Calculated properties

r²SCAN run on tetragonal Na2HgO2 in I4/mmm finished: bulk modulus = 51 GPa
r²SCAN run on orthorhombic ScNbSi in Pnma finished: volume per atom = 18.3 Å³ per atom
HSE06+D3 run on orthorhombic PdSeS in P212121 finished: volume per atom = 19.6 Å³ per atom
r²SCAN+rVV10 run on orthorhombic La3AgO in Cmcm finished: density ρ = 7.11 g/cc, atomization energy per atom = 5.06 eV per atom, electronic DOS g(EF) = 0.97 per eV per atom